Crystal, Symmetry, Case, Theory, Result
Ta3WC4, R-3m, -1% uniaxial strain along [0001], DFT (PBEsol), density of states within about 0.2 eV of the Fermi energy 0.338 states/eV per atom; elastic strain energy 1.589 meV/atom; axial stress under uniaxial loading (tensile positive) -4.559 GPa
SbAs, R3m, -, DFT (PBEsol), density of states within about 0.2 eV of the Fermi energy 0.074 states/eV per atom
hexagonal MoNbTe4, "P-6m2, no. 187", ε_biax = +2.4% in the (0001) plane, vdW-DF-cx, density of states within about 0.2 eV of the Fermi energy 0.530 states/eV per atom
CsCl-type lithium auride, "Pm-3m, no. 221", -, RPBE, density of states within about 0.2 eV of the Fermi energy 0.230 states/eV per atom; average Fermi velocity 11.38 10⁵ m/s
monoclinic Sn2Ni3Sb2, "Cm, no. 8", ε_biax = +2% in the (001) plane, DFT-LDA, density of states within about 0.2 eV of the Fermi energy 0.427 states/eV per atom; elastic strain energy 7.676 meV/atom; ⟨σ∥⟩ (tension positive) 3.466 GPa
trigonal Sn2CuAu, "P-3m1, no. 164", "ε_biax = -2.4% in the (10-10) plane, all other strains zero", DFT (PBEsol), density of states within about 0.2 eV of the Fermi energy 0.299 states/eV per atom; average Fermi velocity 11.86 10⁵ m/s; elastic strain energy 16.14 meV/atom; ⟨σ∥⟩ (tension positive) -5.663 GPa
hexagonal NbC (niobium(IV) carbide), "P-6m2, no. 187", fixed NbN cell, DFT-LDA, density of states within about 0.2 eV of the Fermi energy 0.738 states/eV per atom; average Fermi velocity 4.034 10⁵ m/s
MnVBi2, P-3m1, -, DFT (PBE), density of states within about 0.2 eV of the Fermi energy 0.926 states/eV per atom; average Fermi velocity 2.748 10⁵ m/s; spin polarization ratio near the Fermi energy 44.17 %; maximum local spin moment 3.389 Bohr magnetons